formula & system & functional & remark & result \\
\hline
solution-phase equilibrium [Al(OH)(H$_2$O)$_5$]²⁺ ⇌ [Al(OH)$_2$(H$_2$O)$_3$]⁺ + H⁺ + H$_2$O (solvent: water) & - & ωB97M-V/SMD//B3LYP-D4 with 12 explicit outer waters plus a DLPNO-CCSD(T) correction found without them & the same calculation in ωB97M-V/SMD missed its lab check; the method's mean absolute error on like measurements is 1.9 log units & pKa (25 °C) 7.0 \\
dissociation step [Ru(HO$_2$)$_2$(H$_2$O)$_4$]⁺ = [Ru(HO$_2$)$_2$(OH)(H$_2$O)$_3$] + H⁺ (aqueous) & ligand, in any protonation state: peroxide & r2SCAN-D4/SMD//B3LYP-D4 with no outer waters and a literature proton hydration energy & the same calculation in ωB97M-V/SMD missed its lab check; the method's mean absolute error on like measurements is 4.0 log units & pKa (25 °C) 8.3 \\
reaction [Zr(C$_2$O$_4$)(OH)$_2$(H$_2$O)$_3$](aq) ⇌ [Zr(C$_2$O$_4$)(OH)$_3$(H$_2$O)]⁻(aq) + H$_2$O + H⁺(aq) & ligand, in any protonation state: oxalate & LC-ωPBE-D3(BJ)/SMD//B3LYP-D4 with no outer waters and a literature proton hydration energy & the same calculation in ωB97M-V/SMD missed its lab check; the method's mean absolute error on like measurements is 4.1 log units & pKa (25 °C) 3.0 \\
reaction [WO(O$_2$)$_2$(H$_2$O)$_2$](aq) ⇌ [WO(O$_2$)$_2$(OH)(H$_2$O)]⁻(aq) + H⁺(aq) & ligand, in any protonation state: peroxide & ωB97M-V/SMD//B3LYP-D4 with no outer waters and a literature proton hydration energy & this method missed its lab check; the method's mean absolute error on like measurements is 4.1 log units & pKa (25 °C) -5.2; ΔG° of reaction at 25 °C -29.7 kJ/mol \\
aqueous equilibrium [Si(C2H3O2)(OH)4]⁻ ⇌ [SiO2(C2H3O2)(OH)]²⁻ + H2O + H⁺ & ligand, in any protonation state: acetate & PBE0-D3(BJ)/SMD//B3LYP-D4 with no outer waters and a literature proton hydration energy & the same calculation in ωB97M-V/SMD missed its lab check; the method's mean absolute error on like measurements is 4.1 log units & pKa (25 °C) 25.8 \\
reaction [SnF$_2$(H$_2$O)](aq) ⇌ [SnF$_2$(OH)]⁻(aq) + H⁺(aq) & - & r2SCAN-D4/SMD//B3LYP-D4 with no outer waters and a literature proton hydration energy & the same calculation in ωB97M-V/SMD missed its lab check; the method's mean absolute error on like measurements is 4.0 log units & pKa (25 °C) 5.2 \\
the aqueous equilibrium [VF(H2O)5]²⁺ ⇌ [VF(OH)(H2O)4]⁺ + H⁺ & - & PBE0-D3(BJ)/SMD//B3LYP-D4 with no outer waters and a literature proton hydration energy & the same calculation in ωB97M-V/SMD missed its lab check; the method's mean absolute error on like measurements is 4.1 log units & pKa (25 °C) -0.4 \\
dissociation step [In(C$_6$H$_4$O$_2$)(H$_2$O)$_4$]⁺ = [In(C$_6$H$_4$O$_2$)(OH)(H$_2$O)$_3$] + H⁺ (aqueous) & ligand, in any protonation state: catecholate & r2SCAN-D4/SMD//B3LYP-D4 with 12 explicit outer waters & the same calculation in ωB97M-V/SMD missed its lab check; the method's mean absolute error on like measurements is 2.6 log units & pKa (25 °C) 3.2 \\
the aqueous equilibrium C6H7O7⁻ ⇌ C6H6O7²⁻ + H⁺ & ligand, in any protonation state: citrate & PBE0-D3(BJ)/SMD//B3LYP-D4 with 12 explicit outer waters & the method's mean absolute error on like measurements is 1.6 log units & pKa (25 °C) 4.5 \\
solution-phase equilibrium [Ce(NO$_3$)(H$_2$O)$_8$]²⁺ ⇌ [Ce(NO$_3$)(OH)(H$_2$O)$_6$]⁺ + H⁺ + H$_2$O (solvent: water) & ligand, in any protonation state: nitrate & ωB97M-V/C-PCM//B3LYP-D4 with no outer waters and a literature proton hydration energy & the same calculation in ωB97M-V/SMD missed its lab check & pKa (25 °C) -2.0 \\
formation of [VO$_3$Cl]²⁻(aq) and H⁺(aq) from [VO$_2$Cl(OH)]⁻(aq) & - & ωB97M-V/SMD//B3LYP-D4 with 12 explicit outer waters plus a DLPNO-CCSD(T) correction found without them & the same calculation in ωB97M-V/SMD missed its lab check; the method's mean absolute error on like measurements is 1.9 log units; a large T1 diagnostic & pKa (25 °C) 8.0 \\
[Fe(C$_3$H$_4$N$_2$)(H$_2$O)$_5$]³⁺(aq) ⇌ [Fe(C$_3$H$_4$N$_2$)(OH)(H$_2$O)$_4$]²⁺(aq) + H⁺(aq) & ligand, in any protonation state: imidazole & ωB97M-V/SMD//B3LYP-D4 with 12 explicit outer waters & this method missed its lab check; the method's mean absolute error on like measurements is 1.6 log units; a structure keeps a stray imaginary mode & pKa (25 °C) 1.2; ΔG° of reaction at 25 °C 6.9 kJ/mol \\
reaction [Co(C$_4$H$_4$O$_6$)(H$_2$O)$_3$](aq) ⇌ [Co(C$_4$H$_3$O$_6$)(H$_2$O)$_3$]⁻(aq) + H⁺(aq) & ligand, in any protonation state: L-tartrate & r2SCAN-D4/SMD//B3LYP-D4 with no outer waters and a literature proton hydration energy & the same calculation in ωB97M-V/SMD missed its lab check; the method's mean absolute error on like measurements is 4.0 log units & pKa (25 °C) 10.7 \\
[Al(H$_2$O)$_6$]³⁺(aq) ⇌ [Al(OH)(H$_2$O)$_5$]²⁺(aq) + H⁺(aq) & - & ωB97M-V/SMD//B3LYP-D4 with 12 explicit outer waters & this method missed its lab check; the method's mean absolute error on like measurements is 1.6 log units & pKa (25 °C) 3.7; ΔG° of reaction at 25 °C 21.0 kJ/mol \\
aqueous equilibrium [ZnF3(H2O)2]⁻ ⇌ [ZnF3(OH)]²⁻ + H2O + H⁺ & - & LC-ωPBE-D3(BJ)/SMD//B3LYP-D4 with no outer waters and a literature proton hydration energy & the same calculation in ωB97M-V/SMD missed its lab check; the method's mean absolute error on like measurements is 4.1 log units & pKa (25 °C) 10.7 \\
aqueous equilibrium [CdCl3(H2O)3]⁻ ⇌ [CdCl3(OH)]²⁻ + 2 H2O + H⁺ & - & LC-ωPBE-D3(BJ)/SMD//B3LYP-D4 with no outer waters and a literature proton hydration energy & the same calculation in ωB97M-V/SMD missed its lab check; the method's mean absolute error on like measurements is 4.1 log units & pKa (25 °C) 10.1 \\